We ran r²SCAN+rVV10 on CaBi2Se4 [Cmcm, orthorhombic] and found that its average QTAIM charge of Ca is 1.53 e, its average QTAIM charge of Bi is 1.19 e and its average QTAIM charge of Se is -0.98 e. When Zr5CSb3 [P63/mcm, hexagonal] is calculated with r2SCAN meta-GGA (remark: metallic, and in good metals electrons carry most of the heat), the electronic thermal conductivity LσT at 300 K (Wiedemann–Franz) is 4.6 W/(m K), the K/G is 1.83, the longitudinal wave speed cL is 5.25 km/s, the speed of sound (transverse waves) is 2.95 km/s, the Debye velocity is 3.29 km/s, the θ_Debye is 361 K and the amorphous limit of the lattice thermal conductivity is 0.84 W/(m K). We ran r2SCAN meta-GGA on Li2Sr4Si4ON8 [P4/mnc, tetragonal] and found that its electron DOS effective mass is 0.70 m₀, its effective density of states in the conduction band at 300 K is 1.5e+19 cm⁻³, its energy of the next conduction band above the lowest one is 0.28 eV, its hole effective mass is 1.2 m₀, its hole density-of-states effective mass is 3.2 m₀ and its effective density of states for holes at T = 300 K is 1.5e+20 cm⁻³. We ran r2SCAN meta-GGA on CoRh2Ir [I4/mmm, tetragonal] and found that its ⟨V_Bader⟩(Co) is 9.8 Å³, its ⟨V_Bader⟩(Rh) is 13.7 Å³ and its ⟨V_Bader⟩(Ir) is 15.8 Å³. When Ti4FeRh5 [P4/mmm, tetragonal] is calculated with r2SCAN meta-GGA, the electronic density of states at the Fermi level N(EF) is 0.86 per eV per atom. We ran r²SCAN+rVV10 on Sn4Bi2P [R-3m, rhombohedral] and found that its Bi 6p electron count per atom (filled states) is 3.2, its band center ε_6p − EF of occupied Bi states is -2.69 eV, its P 3p electron count per atom (filled states) is 3.6 and its band center ε_3p − EF of occupied P states is -3.44 eV. We ran r2SCAN meta-GGA on Ba2InO4 [I4/mmm, tetragonal] and found that its magnetization M is 0.14 μB per atom. When ZrWFe4 [F-43m] is calculated with r2SCAN meta-GGA, the electronic density of states at the Fermi level N(EF) is 0.94 per eV per atom. When Hf4WIn3 [P4/mmm] is calculated with r2SCAN meta-GGA, the reflectivity (450 nm) is 51 %, the reflectivity (550 nm) is 54 %, the reflectivity (633 nm) is 58 % and the reflectivity (650 nm) is 58 %. We ran r²SCAN+rVV10 shifted to the HSE06 gap on La7BBr12 [R-3, rhombohedral] and found that its calculated optical absorption onset relative to Eg is 0.07 eV, its direct absorption onset at α = 10 μm⁻¹ is 0.48 eV, its direct absorption coefficient at 589 nm is 14 per μm and its limiting efficiency of a 0.5-micrometre-thick solar cell based on the direct absorption spectrum is 8.2 %. We ran r2SCAN meta-GGA on Mg5Pt6Sb [Immm, orthorhombic] and found that its average QTAIM charge of Mg is 1.63 e, its average QTAIM charge of Pt is -1.44 e and its average QTAIM charge of Sb is 0.48 e. When Ti2TaCo3 [P4/mmm] is calculated with r2SCAN meta-GGA, the magnitude of e²qQ/h at the Ta site is 332 MHz and the highest NQR transition frequency for Ta is 71.0 MHz.